Relaxed structures from a DFT study of S on Te's site at the Cd core of the 30° Shockley partial in CdTe (F-43m)

They can include metastable forms and reference structures, such as a clean host or a free molecule. Learned potentials proposed many of the starting structures, and made any amorphous part.

The defect in the dipole's cell (Cd288STe287), relaxed in r2SCAN:
576
Lattice="24.8616 -22.7179 1.0841 23.4425 22.7179 -1.3517 0 0 18.5481" pbc="T T T"
Cd 33.183 11.867 -0.67
Te 30.522 10.883 -0.553
Cd 17.083 11.765 -0.551
Te 19.811 7.061 -0.488
Te 27.89 7.087 -0.455
Cd 30.546 8.059 -0.532
Te 22.477 10.849 -0.488
Cd 25.155 11.802 -0.49
Te 17.117 14.632 -0.55
Te 25.172 14.641 -0.464
Cd 19.807 15.576 -0.479
Cd 27.851 15.611 -0.507
Cd 27.964 4.256 -0.357
Cd 22.487 8.003 -0.447
Te 19.864 18.431 -0.404
Te 27.893 18.445 -0.421
Cd 22.568 19.375 -0.373
Te 30.882 -0.511 -0.127
Cd 17.449 0.374 -0.052
Cd 25.522 0.47 -0.134
Cd 33.491 0.515 -0.126
Te 20.361 -4.253 0.129
Cd 31.103 -3.352 0.111
Cd 23.018 -3.311 0.063
Te 36.634 -4.189 0.207
Te 17.77 -8.043 0.343
Cd 36.603 -7.079 0.327
Cd 15.046 -3.252 0.346
Cd 12.423 -7.087 0.61
Cd 39.343 -3.327 0.588
Te 9.74 -8.038 0.729
Te 12.402 -4.291 0.688
Cd 7.135 -3.284 0.848
Te 47.578 -0.497 0.856
Te 39.615 -0.435 0.867
Cd 44.938 0.471 0.926
Te 7.227 -0.451 0.965
Cd 4.592 0.5 1.087
Cd 40.072 4.277 1.1
Te 4.855 3.334 1.325
Cd 7.583 4.251 1.337
Te 7.647 7.106 1.442
Te 39.951 7.09 1.36
Cd 37.232 0.771 1.56
Te 13.115 3.179 1.619
Te 37.33 3.521 1.6
Cd 10.366 7.978 1.555
Cd 34.543 8.128 1.618
Te 34.536 10.936 1.639
Cd 13.065 11.789 1.643
Te 15.759 7.038 1.737
Cd 15.775 4.168 1.788
Te 31.905 7.114 1.784
Cd 18.438 7.979 1.823
Te 18.439 10.84 1.774
Te 26.505 10.865 1.829
Cd 21.121 11.783 1.826
Cd 29.176 11.831 1.771
Te 21.146 14.635 1.84
Te 29.181 14.66 1.805
Te 21.269 3.303 1.94
Cd 31.942 4.295 1.873
Te 23.86 7.081 1.878
Cd 26.529 8.029 1.862
Cd 23.834 15.581 1.857
Te 23.888 18.424 1.939
Cd 26.576 19.402 1.905
Cd 13.591 0.305 1.99
Te 29.318 3.292 1.97
Cd 23.934 4.241 1.974
Te 26.88 -0.491 2.194
Te 34.881 -0.499 2.203
Cd 21.511 0.474 2.177
Cd 29.526 0.467 2.175
Te 18.876 -0.486 2.261
Cd 24.335 -18.448 2.417
Te 24.386 -4.258 2.385
Te 32.5 -4.265 2.444
Cd 27.053 -3.325 2.376
Te 21.634 -19.415 2.473
Te 24.453 -15.613 2.523
Cd 27.144 -14.662 2.498
Te 27.17 -11.818 2.523
Cd 29.859 -10.889 2.54
Te 21.785 -8.036 2.541
Te 29.852 -8.037 2.497
Cd 24.455 -7.093 2.485
Cd 35.19 -3.371 2.489
Cd 19.01 -3.31 2.454
Cd 19.168 -14.628 2.604
Te 35.242 -11.867 2.624
Cd 21.822 -10.864 2.563
Cd 32.539 -7.128 2.552
Te 16.375 -4.293 2.629
Te 19.147 -11.814 2.661
Te 37.942 -8.05 2.658
Cd 16.425 -7.102 2.671
Cd 13.78 -10.865 2.843
Cd 40.634 -7.136 2.844
Te 13.76 -8.056 2.911
Te 40.686 -4.264 2.911
Cd 43.409 -3.368 3.015
Cd 11.125 -3.288 3.036
Cd 8.413 -7.08 3.057
Te 8.439 -4.262 3.148
Te 43.591 -0.522 3.231
Cd 40.986 0.517 3.233
Te 11.186 -0.482 3.333
Cd 8.577 0.53 3.265
Te 3.256 -0.473 3.398
Cd 0.61 0.484 3.451
Te 41.174 3.325 3.539
Te 8.94 3.342 3.663
Cd 38.616 8.065 3.694
Cd 11.712 4.175 3.867
Cd 35.901 4.409 3.932
Te 11.696 7.045 3.898
Te 35.917 7.203 3.92
Te 14.403 10.831 3.976
Cd 33.185 11.868 3.969
Cd 14.393 7.953 4.052
Cd 30.548 8.06 4.106
Te 22.476 10.855 4.149
Te 30.523 10.885 4.085
Cd 17.084 11.772 4.087
Cd 25.155 11.804 4.149
Te 17.114 14.637 4.082
Cd 27.85 15.612 4.13
Te 17.212 3.282 4.151
Te 33.321 3.323 4.184
Cd 19.881 4.224 4.249
Te 19.815 7.073 4.156
Te 27.892 7.088 4.182
Cd 22.492 8.01 4.193
Te 25.17 14.643 4.173
Cd 19.811 15.556 4.166
Te 19.874 18.408 4.248
Te 27.892 18.445 4.212
Te 25.311 3.3 4.303
Cd 27.963 4.257 4.282
Cd 22.571 19.371 4.267
Te 14.905 -0.509 4.499
Te 22.878 -0.48 4.505
Te 30.884 -0.505 4.508
Cd 25.525 0.471 4.5
Cd 33.492 0.52 4.508
Cd 17.525 0.47 4.583
Te 25.668 -19.397 4.731
Cd 28.376 -18.446 4.725
Te 28.427 -4.26 4.705
Cd 23.027 -3.311 4.699
Cd 31.105 -3.345 4.746
Cd 20.422 -18.438 4.842
Te 28.477 -15.601 4.813
Cd 31.181 -14.677 4.848
Cd 23.145 -14.648 4.849
Cd 25.832 -10.872 4.842
Te 25.81 -8.032 4.807
Cd 28.488 -7.105 4.808
Te 20.373 -4.265 4.77
Te 36.62 -4.211 4.844
Te 20.467 -15.609 4.922
Te 23.153 -11.815 4.882
Te 31.208 -11.822 4.862
Cd 33.909 -10.922 4.943
Te 33.913 -8.049 4.88
Cd 20.435 -7.09 4.863
Cd 15.029 -3.288 4.947
Cd 17.805 -10.87 4.988
Te 17.774 -8.055 4.982
Cd 36.595 -7.098 4.962
Te 15.136 -11.835 5.133
Cd 12.425 -7.098 5.248
Cd 39.328 -3.38 5.244
Te 12.398 -4.292 5.349
Te 9.74 -8.036 5.368
Cd 7.136 -3.289 5.478
Te 39.599 -0.502 5.543
Te 47.581 -0.501 5.496
Te 7.243 -0.454 5.59
Cd 44.937 0.466 5.558
Cd 4.606 0.502 5.721
Cd 12.496 0.299 5.832
Cd 39.964 4.364 5.91
Te 4.86 3.336 5.954
Cd 7.595 4.244 5.992
Te 39.939 7.164 6.025
Te 7.651 7.1 6.086
Cd 37.237 0.754 6.199
Te 13.029 3.168 6.187
Cd 10.374 7.957 6.238
Te 37.264 3.508 6.26
Cd 34.553 8.12 6.253
Te 34.545 10.929 6.272
Cd 13.059 11.79 6.282
Cd 15.741 4.073 6.445
Te 15.735 6.973 6.379
Te 31.913 7.112 6.418
Te 18.427 10.82 6.411
Cd 29.176 11.828 6.41
Te 29.177 14.656 6.443
Cd 31.959 4.292 6.497
Te 23.865 7.083 6.516
Cd 18.404 7.954 6.463
Cd 26.534 8.03 6.501
Te 26.505 10.865 6.467
Cd 21.11 11.765 6.467
Te 21.146 14.617 6.484
Cd 23.831 15.577 6.496
Cd 26.58 19.398 6.543
Te 21.28 3.303 6.583
Te 29.329 3.296 6.603
Cd 23.943 4.243 6.614
Te 23.891 18.42 6.579
Te 26.88 -0.487 6.832
Te 34.874 -0.504 6.837
Cd 21.523 0.472 6.81
Cd 29.527 0.47 6.813
Te 18.887 -0.48 6.893
Te 24.389 -4.252 7.026
Cd 27.056 -3.321 7.015
Te 21.701 -19.423 7.149
Cd 24.388 -18.444 7.075
Cd 27.153 -14.655 7.135
Te 29.851 -8.034 7.132
Cd 24.458 -7.087 7.124
Te 32.497 -4.265 7.079
Cd 35.186 -3.373 7.127
Cd 18.996 -3.309 7.073
Te 24.466 -15.607 7.16
Te 27.174 -11.812 7.16
Cd 21.826 -10.853 7.205
Cd 29.862 -10.885 7.175
Te 21.787 -8.026 7.184
Cd 32.538 -7.127 7.185
Cd 19.182 -14.619 7.252
Te 35.242 -11.882 7.273
Te 19.151 -11.803 7.302
Te 37.94 -8.052 7.297
Cd 16.425 -7.088 7.298
Te 16.362 -4.283 7.259
Cd 13.791 -10.876 7.464
Te 13.766 -8.064 7.544
Cd 40.637 -7.155 7.488
Te 40.691 -4.286 7.562
Cd 8.409 -7.084 7.698
Cd 43.407 -3.369 7.653
Cd 11.085 -3.229 7.667
Te 8.422 -4.267 7.787
Te 43.588 -0.52 7.865
Cd 8.642 0.424 7.906
Cd 40.983 0.52 7.874
Te 3.266 -0.477 8.03
Cd 0.619 0.481 8.086
Te 11.231 -0.496 8.158
Te 41.172 3.324 8.249
Te 8.918 3.281 8.312
Cd 38.605 8.102 8.364
Cd 11.693 4.033 8.526
Cd 35.873 4.412 8.601
Te 11.703 6.951 8.552
Te 35.916 7.205 8.566
Te 14.397 10.82 8.61
Cd 33.192 11.86 8.604
Cd 14.374 7.941 8.676
Cd 30.555 8.055 8.744
Te 30.528 10.88 8.721
Cd 17.08 11.762 8.724
Te 17.113 14.628 8.727
Te 17.2 3.23 8.794
Te 33.301 3.319 8.831
Te 19.811 7.061 8.785
Te 27.897 7.087 8.82
Cd 22.486 8.003 8.827
Te 22.474 10.85 8.789
Cd 25.152 11.801 8.786
Te 25.169 14.641 8.812
Cd 19.809 15.554 8.803
Cd 27.848 15.611 8.768
Te 25.321 3.302 8.943
Cd 19.852 4.208 8.876
Cd 27.977 4.256 8.92
Te 19.873 18.407 8.885
Te 27.891 18.444 8.855
Cd 22.57 19.372 8.903
Te 14.866 -0.563 8.968
Te 22.875 -0.476 9.147
Te 30.882 -0.509 9.145
Cd 25.525 0.472 9.14
Cd 33.491 0.515 9.143
Cd 17.449 0.372 9.222
Te 28.428 -4.262 9.343
Cd 23.02 -3.308 9.336
Te 25.699 -19.402 9.388
Cd 28.4 -18.444 9.365
Te 25.812 -8.031 9.445
Cd 28.49 -7.107 9.446
Te 20.362 -4.25 9.403
Cd 31.106 -3.349 9.386
Cd 20.418 -18.434 9.477
Te 28.481 -15.599 9.451
Cd 31.179 -14.668 9.482
Cd 23.154 -14.648 9.486
Te 23.157 -11.815 9.52
Te 31.209 -11.814 9.498
Cd 25.836 -10.871 9.48
Te 33.913 -8.036 9.516
Cd 20.432 -7.075 9.502
Te 36.62 -4.207 9.482
Te 20.473 -15.608 9.565
Cd 17.808 -10.856 9.626
Cd 33.907 -10.904 9.574
Te 17.771 -8.04 9.617
Cd 36.597 -7.094 9.6
Cd 15.047 -3.255 9.62
Te 15.133 -11.805 9.782
Cd 12.429 -7.097 9.882
Cd 39.329 -3.379 9.883
Te 9.744 -8.045 10.002
Te 12.404 -4.299 9.961
Cd 7.132 -3.284 10.123
Te 47.581 -0.5 10.13
Te 7.227 -0.45 10.241
Te 39.597 -0.501 10.189
Cd 44.937 0.469 10.192
Cd 4.592 0.502 10.364
Te 4.853 3.336 10.606
Cd 7.581 4.251 10.614
Cd 39.964 4.364 10.619
Te 7.648 7.107 10.718
Te 39.94 7.166 10.676
Cd 10.366 7.979 10.831
Cd 37.235 0.753 10.851
Te 13.113 3.178 10.892
Te 37.261 3.507 10.915
Cd 34.556 8.118 10.901
Te 34.544 10.927 10.915
Cd 13.065 11.79 10.919
Te 15.759 7.037 11.012
Te 18.439 10.838 11.049
Cd 29.177 11.83 11.042
Cd 15.774 4.167 11.061
Te 31.915 7.111 11.061
Cd 18.438 7.978 11.097
Cd 26.531 8.029 11.135
Te 26.506 10.864 11.101
Cd 21.12 11.782 11.106
Te 21.146 14.633 11.127
Te 29.182 14.659 11.077
Cd 23.833 15.583 11.134
Te 21.271 3.304 11.213
Te 29.336 3.296 11.247
Cd 23.936 4.241 11.246
Cd 31.967 4.291 11.156
Te 23.862 7.081 11.151
Te 23.886 18.426 11.219
Cd 26.574 19.403 11.181
Cd 13.59 0.305 11.262
Cd 29.529 0.47 11.449
Te 18.877 -0.487 11.536
Te 26.882 -0.487 11.468
Te 34.869 -0.503 11.476
Cd 21.512 0.475 11.451
Cd 24.391 -18.443 11.715
Te 24.387 -4.253 11.66
Te 32.499 -4.266 11.719
Cd 19.011 -3.311 11.729
Cd 27.055 -3.322 11.651
Te 21.704 -19.42 11.786
Te 24.469 -15.607 11.799
Cd 27.157 -14.656 11.774
Te 27.177 -11.813 11.798
Cd 21.826 -10.853 11.841
Cd 29.865 -10.885 11.816
Te 21.787 -8.026 11.817
Te 29.853 -8.035 11.771
Cd 24.458 -7.087 11.76
Cd 32.541 -7.129 11.829
Cd 35.188 -3.37 11.767
Cd 19.182 -14.617 11.893
Te 35.242 -11.867 11.899
Te 19.151 -11.802 11.937
Te 37.942 -8.049 11.934
Cd 16.426 -7.104 11.946
Te 16.376 -4.295 11.904
Cd 13.79 -10.877 12.124
Cd 40.636 -7.143 12.128
Te 13.764 -8.066 12.186
Te 40.69 -4.273 12.207
Cd 8.415 -7.082 12.327
Cd 43.41 -3.366 12.289
Cd 11.127 -3.291 12.306
Te 8.439 -4.264 12.42
Te 43.587 -0.517 12.498
Cd 8.578 0.531 12.54
Cd 40.979 0.519 12.52
Te 11.186 -0.485 12.606
Te 3.253 -0.472 12.673
Cd 0.606 0.485 12.727
Te 8.941 3.343 12.938
Te 41.179 3.318 12.949
Cd 38.617 8.072 13.03
Cd 11.714 4.177 13.141
Te 11.697 7.047 13.173
Te 35.919 7.201 13.215
Cd 33.186 11.867 13.239
Cd 35.916 4.407 13.279
Cd 14.394 7.956 13.326
Te 14.404 10.834 13.252
Te 17.212 3.282 13.424
Te 19.816 7.073 13.429
Cd 30.549 8.059 13.378
Te 22.478 10.854 13.425
Te 30.524 10.884 13.356
Cd 17.088 11.77 13.363
Cd 25.157 11.804 13.422
Te 17.12 14.634 13.362
Te 25.173 14.643 13.447
Cd 19.81 15.576 13.447
Cd 27.852 15.613 13.403
Te 33.329 3.326 13.484
Cd 19.881 4.224 13.521
Te 27.893 7.087 13.455
Cd 22.492 8.009 13.466
Te 19.863 18.431 13.538
Te 27.894 18.446 13.486
Cd 22.565 19.377 13.543
Te 25.313 3.3 13.576
Cd 27.966 4.256 13.552
Te 14.905 -0.51 13.771
Te 22.878 -0.479 13.78
Te 30.882 -0.505 13.784
Cd 25.526 0.471 13.775
Cd 33.49 0.52 13.782
Cd 17.525 0.47 13.857
Te 25.674 -19.398 14.046
Cd 28.38 -18.445 14.014
Te 20.374 -4.263 14.046
Te 28.427 -4.261 13.981
Cd 23.027 -3.31 13.975
Cd 31.105 -3.345 14.022
Cd 20.42 -18.437 14.111
Te 28.48 -15.6 14.093
Cd 31.184 -14.674 14.124
Cd 23.148 -14.647 14.121
Te 31.212 -11.818 14.139
Cd 25.834 -10.871 14.116
Te 25.81 -8.032 14.082
Cd 20.436 -7.088 14.141
Cd 28.488 -7.105 14.083
Te 36.634 -4.191 14.119
Te 20.47 -15.608 14.204
Te 23.155 -11.814 14.156
Cd 33.914 -10.916 14.218
Te 33.921 -8.042 14.155
Cd 36.602 -7.081 14.235
Cd 15.03 -3.288 14.221
Cd 17.806 -10.868 14.267
Te 17.775 -8.053 14.26
Te 15.137 -11.829 14.432
Cd 12.427 -7.099 14.518
Cd 39.34 -3.334 14.527
Te 9.741 -8.037 14.639
Te 12.399 -4.293 14.621
Cd 7.137 -3.288 14.749
Te 47.568 -0.495 14.77
Cd 44.929 0.482 14.824
Te 7.241 -0.453 14.863
Te 39.637 -0.453 14.877
Cd 4.604 0.502 14.996
Cd 12.497 0.3 15.104
Te 4.867 3.335 15.238
Cd 7.599 4.246 15.27
Te 39.952 7.112 15.338
Cd 40.048 4.301 15.389
Te 7.653 7.103 15.362
Cd 37.24 0.747 15.5
Te 13.031 3.169 15.46
Cd 10.376 7.96 15.513
Cd 34.544 8.128 15.536
Te 34.538 10.936 15.549
Te 37.311 3.503 15.594
Cd 13.06 11.797 15.557
Cd 15.743 4.075 15.719
Te 15.737 6.975 15.652
Te 31.906 7.114 15.695
Cd 18.406 7.954 15.737
Te 18.431 10.82 15.686
Te 26.506 10.864 15.739
Cd 21.112 11.771 15.741
Cd 29.176 11.829 15.68
Te 29.179 14.657 15.714
Cd 31.947 4.295 15.781
Te 23.864 7.081 15.789
Cd 26.533 8.029 15.772
Te 21.148 14.625 15.758
Cd 23.834 15.581 15.769
Cd 26.581 19.399 15.816
Te 21.277 3.302 15.856
Te 29.321 3.294 15.88
Cd 23.94 4.242 15.885
Te 23.891 18.424 15.852
Te 26.878 -0.49 16.107
Te 34.87 -0.502 16.112
Cd 21.522 0.471 16.085
Cd 29.525 0.468 16.089
Te 18.886 -0.48 16.167
Te 24.387 -4.256 16.301
Cd 18.996 -3.308 16.348
Cd 27.054 -3.324 16.29
Cd 24.341 -18.446 16.371
Te 24.455 -15.612 16.437
Cd 27.145 -14.66 16.411
Te 27.17 -11.817 16.435
Te 29.852 -8.036 16.407
Cd 24.456 -7.091 16.399
Te 32.5 -4.264 16.353
Cd 35.189 -3.37 16.402
Te 21.642 -19.413 16.459
Cd 19.177 -14.624 16.539
Te 35.244 -11.878 16.548
Cd 21.825 -10.86 16.482
Cd 29.858 -10.887 16.451
Te 21.786 -8.033 16.46
Cd 32.539 -7.127 16.459
Te 16.362 -4.281 16.534
Te 19.149 -11.811 16.579
Te 37.941 -8.044 16.57
Cd 16.424 -7.086 16.574
Cd 13.781 -10.862 16.749
Te 13.762 -8.053 16.822
Cd 40.639 -7.152 16.762
Te 40.691 -4.28 16.833
Cd 43.381 -3.311 16.929
Cd 11.085 -3.227 16.937
Cd 8.41 -7.082 16.968
Te 8.423 -4.266 17.059
Te 43.551 -0.45 17.142
Cd 8.641 0.425 17.178
Cd 41.012 0.759 17.179
Te 3.26 -0.476 17.303
Te 11.23 -0.494 17.428
Cd 0.613 0.481 17.358
Cd 43.638 4.2 17.399
S 41.173 3.326 17.494
Te 8.923 3.281 17.586
Cd 38.606 8.109 17.643
Cd 11.698 4.034 17.799
Te 11.706 6.952 17.825
Te 35.911 7.212 17.842
Cd 35.861 4.417 17.891
Cd 14.376 7.944 17.949
Te 14.399 10.823 17.882
Te 17.201 3.231 18.069
Te 33.294 3.319 18.11
Te 14.865 -0.56 18.242
Te 25.311 3.299 18.216
Cd 19.853 4.208 18.151
Te 22.873 -0.479 18.421
Cd 28.389 -18.445 18.639
Te 28.426 -4.269 18.617
Te 25.686 -19.404 18.663
Te 28.476 -15.6 18.726
Te 25.806 -8.046 18.719
Cd 28.484 -7.115 18.72
Te 20.434 -15.678 18.839
Cd 23.113 -14.687 18.759
Cd 31.175 -14.668 18.756
Te 23.141 -11.847 18.793
Te 31.209 -11.813 18.773
Cd 25.819 -10.888 18.754
Cd 33.907 -10.898 18.848
Te 33.918 -8.03 18.789
Cd 20.431 -7.078 18.777
Cd 17.805 -10.858 18.901
Te 15.129 -11.802 19.058
